DFT results

| crystal | space group | system | functional | remark | result |
|---|---|---|---|---|---|
| CN\|Ge2\|F with 15×10¹² electrons per cm² | - | - | Quantum ESPRESSO (PBE, charged gate) | - | Stark-induced change in the band gap -26 meV |
| NaVN2 | Cmce, #64 | - | r2SCAN meta-GGA | - | formation enthalpy -0.82 eV per atom |
| SmIrSb | Pnma | - | r2SCAN meta-GGA | - | formation enthalpy -1.01 eV per atom |
| IrCuAs4 | P2/m | - | r²SCAN+rVV10 | - | net magnetic moment μ 0.00 Bohr magnetons per atom |
| delafossite LaCuO2 | R-3m, #166 | - | DFT (PBEsol) | - | net magnetic moment μ 0.00 Bohr magnetons per atom |
| CoB (cobalt monoboride) | Pnma, #62 | - | r2SCAN meta-GGA | - | net magnetic moment μ 0.00 Bohr magnetons per atom |
| Mo5SiSb2(321) surface | I4/mcm, #140 | - | r2SCAN meta-GGA | - | E_vac − EF 4.58 eV |
| LAU-type GaPO4 (270 K, 1 bar) | - | Kr/Ar mixture, 10% Kr | Our DFT code (rVV10) | - | adsorption selectivity S_ads 14.3 |
| beta1-K2ThF6 | - | - | r2SCAN meta-GGA | - | net magnetic moment μ 0.00 Bohr magnetons per atom |
| Si: the Si(001) surface with 2 Br and 1 H added, and 2 Si removed, structure 24d6bf | - | - | r2SCAN meta-GGA | - | energy relative to the starting structure 0.03 eV |
| Ge center in Al35Ga10In3N48 | - | - | VASP (PBEsol, Makov-Payne) | - | energy depth of the (+/−) defect level -0.343 eV; defect correlation energy U 0.775 eV; optical ionization energy E_opt 1.41 eV |
| ZnSe–7% ZnS solid solution with 10^16.89 cm⁻³ N doping, grown at 1000 °C (anion share 0.31) | - | - | VASP (PBEsol) | - | log10 p (cm^-3) 16.84; supersaturation Δμ -0.305 eV |
| Li-doped ZnTe (10^17 cm⁻³) grown at 900 °C with an anion share of 0 | - | - | VASP (PBEsol with hybrid band edges) | - | log10 p (cm^-3) 16.71; log₁₀ of the concentration of compensating charges in cm⁻³ 16.5; log10 of the solubility limit in cm⁻³ 20.90; supersaturation Δμ -0.794 eV |
| 20 µm, 2×10¹⁵ cm⁻³ doped 3C-BP drift region | - | - | PBE electron-phonon scattering with PBE bands corrected to HSE06, in an energy-diffusion equation | - | drift velocity of electrons at the breakdown electric field 1.34 10⁷ cm/s |
| MoS2, doped with 10^19 cm⁻³ Nb, grown at 700 °C with anion share 0.6 | - | - | VASP (PBEsol with hybrid band edges) | an upper limit | log₁₀ of the concentration of compensating charges in cm⁻³ 12 |
| Pb2Al2O5 | Ima2, #46 | - | r2SCAN meta-GGA | - | V/N 12.7 Å³/atom |
| KCu4Se3 | P4/mmm, #123 | - | DFT (PBE) | - | net magnetic moment μ 0.00 Bohr magnetons per atom |
| TiP2 (titanium diphosphide) | Cmc21, #36 | (010) slab | r2SCAN meta-GGA | - | E_vac − EF 5.23 eV |
| Zr3Cu4Si2 | P-62m | - | r2SCAN meta-GGA | - | calculated band gap 0.00 eV |
| Pt/Rh(111) surface strained by +2% | - | - | Our DFT code (PBE) | - | d-band centre position Ed -2.51 eV; lowest exchange energy Eex with the second layer 0.30 eV; deviation of OH above the scaling line 0.13 eV; η(ORR) 0.640 V |
| Zr10Sn3Si3 | P-62m | - | r2SCAN meta-GGA | - | calculated density 6.67 g/cc; decomposition energy ΔEd (compound minus competing phases) 67 meV per atom; atomisation energy per atom 5.74 eV per atom; N(EF) 0.44 per eV per atom |
| Ge, doped with 10^20.12 cm⁻³ Ga, grown at 800 °C | - | - | HSE (25% exact exchange in Si, 33% in Ge) defect energies in mass action | an upper limit | log₁₀ of the concentration of compensating charges in cm⁻³ 12 |
| La2Ni2Si(101) surface | I4/mmm, #139 | spin-unpolarized | r2SCAN meta-GGA | - | surface formation energy 0.37 J m⁻² |
| ZrNF (zirconium nitride fluoride) | P-421m, #113 | - | HSE06+D3 | - | V/N 12.2 Å³/atom |
| NaNiCoO4 | P2/m, #10 | - | r2SCAN meta-GGA | - | net magnetic moment μ 0.00 Bohr magnetons per atom |
| Cd(NH3)2Cl2 (diamminedichlorocadmium) | Cmm2, #35 | - | r²SCAN+rVV10 | - | calculated direct band gap 4.15 eV |
| Li2PdCl6 | P-31m, #162 | - | r²SCAN+rVV10 | - | net magnetic moment μ 0.00 Bohr magnetons per atom |
| SrPdGa3 | Cmcm, #63 | - | r2SCAN meta-GGA | - | net magnetic moment μ 0.00 Bohr magnetons per atom |
| Cs2NaAgH4 | I-4 | - | r2SCAN meta-GGA | - | formation enthalpy -0.18 eV per atom |
| Ba3Y2O5Se | Pmm2 | - | r2SCAN meta-GGA | - | calculated density 5.55 g/cc; decomposition energy ΔEd (compound minus competing phases) 24 meV per atom; atomisation energy per atom 6.02 eV per atom |
| Zn primary knock-on atom in GaP strained by −2% | - | - | PBEsol Born-Oppenheimer dynamics with relativistic knock-on kinematics | - | threshold electron beam energy for displacement damage 166 keV |
| La2GaAlO6 | R-3, #148 | - | r2SCAN meta-GGA | - | static relative permittivity 27.7 |